Computed values

LuScGa2O6 (P-3) | DFT (PBEsol) | hole mass (harmonic mean over directions) 1.552 m_e
rhombohedral indium fluoride (InF₃) (No. 167) | DFT (PBEsol) | hole mass (harmonic mean over directions) 2.797 m_e
triclinic C₄Br₄S₃ (No. 2), +1.5% biaxial strain in the (010) plane | r2SCAN+D3(BJ) (remark: doubtful) | hole mass (harmonic mean over directions) 2.739 m_e
triclinic C₆H₆In₂F₂S₄ (No. 2), at 1 GPa | DFT-LDA (remark: doubtful) | hole mass (harmonic mean over directions) 5.174 m_e
Pb4Cd2O4BrCl3 (P1), +1.5% biaxial strain in the (010) plane | DFT-LDA | hole mass (harmonic mean over directions) 1.395 m_e
trigonal Mg₃Cd₂HgSe₆ (No. 156), at 8 GPa | TASK | hole mass (harmonic mean over directions) 0.465 m_e
InHgGaF6 (P312) | DFT (PBEsol) | hole mass (harmonic mean over directions) 1.149 m_e | median energy of the optical transitions 5.335 eV
SbIn3O6 (P21/m) | DFT (PBEsol) (remark: doubtful: it relaxed to a cell whose proportions differ from the given one's by over 8%) | hole mass (harmonic mean over directions) 1.759 m_e
In2Sc3GaN6 (Pm) | WC | hole mass (harmonic mean over directions) 0.470 m_e
monoclinic CaBiSe₂Br (No. 12), +1.5% biaxial strain in the (001) plane | r2SCAN meta-GGA | hole mass (harmonic mean over directions) 3.102 m_e | energy relative to the unstrained cell 2.566 meV/atom | mean in-plane stress, positive in tension 0.920 GPa
tetragonal ytterbium tantalate (YbTaO₄) (No. 141) | r2SCAN meta-GGA (remark: 4f levels left out) | hole mass (harmonic mean over directions) 1.964 m_e | shear modulus (Hill average) 34.22 GPa | Young's modulus (Hill average) 95.50 GPa | elastic constant C11 265.0 GPa | elastic constant C12 94.56 GPa
orthorhombic indium monosulfide (InS) (No. 58), +1.5% uniaxial strain along [001], other dimensions held | PBEsol+D3(BJ) (remark: doubtful: a control may not isolate what it is meant to, or may not be quite as described) | hole mass (harmonic mean over directions) 0.718 m_e
monoclinic Cu₄Zn₂SiGeS₈ (No. 5), +2% uniaxial strain along [010] | r2SCAN meta-GGA | hole mass (harmonic mean over directions) 0.713 m_e | energy relative to the unstrained cell 1.472 meV/atom | uniaxial stress, positive in tension 1.337 GPa
face-centered cubic argon, +1.6% biaxial strain in the (111) plane, other dimensions held | GLLB-SC (remark: doubtful) | hole mass (harmonic mean over directions) 4.741 m_e
orthorhombic Pb₃CdSSe₃ (No. 44), -1% uniaxial strain along [100] | r2SCAN meta-GGA | hole mass (harmonic mean over directions) 0.233 m_e
tetragonal Li₄OBr₂ (No. 139), +2% biaxial strain in the (110) plane, other dimensions held | AM05 (remark: doubtful) | hole mass (harmonic mean over directions) 2.458 m_e